First-principles data

r2SCAN meta-GGA run on amorphous Al66Mg22Zr12 oxide (remark: a learned potential made the glass) finished: zero-frequency dielectric constant = 11.1